DFT results

| Crystal | Space group | System | Functional | Result |
|---|---|---|---|---|
| C₆H₉N₃Te₂ | P2₁ | - | DFT (LDA) | computed smallest direct gap 1.646 eV |
| V2CoNi3 | P4/mmm | - | DFT-PBEsol | formation energy -0.12 eV per atom |
| Mo₃Te₄ | R3̄ | - | DFT-r2SCAN | shear modulus (Hill average) 14.50 GPa; Young's modulus (Hill average) 38.34 GPa; elastic constant C11 60.60 GPa; elastic constant C12 20.26 GPa; elastic constant C13 28.29 GPa; elastic constant C33 49.16 GPa |
| Ba₂CuPd₃Zn₄ | C222 | [100] axis strained uniaxially by +2% | AM05 | density of states within about 0.2 eV of the Fermi level 0.436 states/eV per atom |